DFT results

Formula & Case & Theory & Remark & Result \\
\hline
bare TiSi$_2$ (001) substrate (C54 phase) & surface Ti atom (bonded to 8 Si, and to Cl of the adsorbate; 0.1 Å above the adsorbate-free surface's top heavy atom; one of 2 alike) beside reacted Cl2 (split into 2 × Cl (on Ti)), 0.64 nm⁻² coverage & PBEsol ΔSCF on r²SCAN+rVV10 geometries & its lab check passed, but had no case like this; the thin slab distorts; the surface is metastable, as it has a lower form; other products may be lower & Ti 2p3/2 relative binding energy (substrate line set to zero) 0.87 eV \\
amorphous In-Ga-Zn-O (In:Ga:Zn = 3:1:2) & Zn atom (bonded to 4 O; 3.96 Å from the defect) at interstitial H (charge -1; as H on metal; nearest metals In at 1.8 Å, Ga at 2.2 Å, Zn at 2.3 Å, In at 3.1 Å and In at 3.3 Å) & LAK on r²SCAN geometries & such values missed their lab check; a learned potential made the glass; usually not the lowest form at this charge & ⁶⁷Zn quadrupole coupling constant (C_Q) 22.8 MHz \\
amorphous HfO2 with 6.7 OH per nm² & reaction O-H* + Hf(NMe2)4 → O-Hf(NMe2)3* + HNMe2 (Hf(NMe2)4 = tetrakis(dimethylamido)hafnium) at a full inhibitor layer of trimethoxy(propyl)silane (bound by Si(nPr)(OMe)3 + H* → SiC5H13O2* + CH4O; 2.5 per nm²), 1.19 nm² cell, gas at 10 Pa & transition-state theory on ωB97M-V//r²SCAN+rVV10 & not checked against measurements; an unconfirmed saddle; one patch of a glass that a learned potential made; with estimated vibrations & Arrhenius activation energy at 250 °C, relative to the adsorbed state 2.33 eV; common logarithm of the forward reaction rate coefficient (per second, from the adsorbed state) at 250 °C -12.6; log10 of the backward rate constant (s⁻¹) at 250 °C 3.4; decadic logarithm of the reaction probability per incident molecule at 250 °C -25.2 \\
amorphous In-Ga-Zn-O (In:Ga:Zn = 3:1:1) & O atom (bonded to 1 In, 2 Ga and 1 Zn; 3.78 Å from the defect) at an O vacancy (charge 0; the missing O was bonded to 2 In and 1 Zn; nearest metals In at 1.7 Å, Zn at 1.8 Å, In at 1.9 Å, In at 3.3 Å and Zn at 3.3 Å) & DFT-r2SCAN & such values missed their lab check; a learned potential made the glass; it may ionize in a larger cell; includes a lasting rearrangement of the glass & C_Q(¹⁷O) -2.62 MHz; quadrupolar asymmetry parameter η$_Q$ 0.51 \\